Computed values

intermetallic Sr3Mg2Al4 (010) surface in C2/m, No. 12, slab thickness = 9.6 Å
functional: r2SCAN
N(E) within ~0.2 eV of EF: 0.532 states/eV per atom

CoCu8 in I4/mmm, (001) surface, 7.1 Å film
functional: PBEsol
remark: doubtful
N(E) within ~0.2 eV of EF: 0.606 states/eV per atom
near-EF spin polarization: -2.80 %
largest single-site spin moment (m_max): 1.737 μB

scandium nickel aluminum silicide (Sc2NiAl4Si2), (001)-oriented film, slab thickness of about 9 Å, surface indexed in the ordered cell
functional: TM
theoretical energy gap: 0.00 eV

intermetallic Ti6MoCo5 (010) surface in Cmmm, No. 65, slab thickness = 6.3 Å
functional: PBEsol
E_surf: 2.24 J/m^2

VMo2O8 in P-3m1
functional: LDA
N(E) within ~0.4 eV of EF: 0.313 states/eV per atom
near-EF spin polarization: 51.87 %
largest single-site spin moment (m_max): 0.647 μB

intermetallic AuAg3 in I4/mmm, No. 139, point defect V_Ag^{×} (site 2 of 2), supercell of 32 atoms
functional: HSE06
remark: doubtful
N(E) within ~0.4 eV of EF: 0.228 states/eV per atom

Zr3TiMo2N6 in C2/m, (100) surface, 15.5 Å film
functional: PBEsol
E_surf: 2.03 J/m^2

Cs2NH5 in Cm, No. 8, point defect V_H^{×} (site 1 of 4), supercell of 32 atoms
functional: HSE06
average outward relaxation of the first-neighbor shell around the defect: 0.143 Å
largest host-atom relaxation distance: 0.171 Å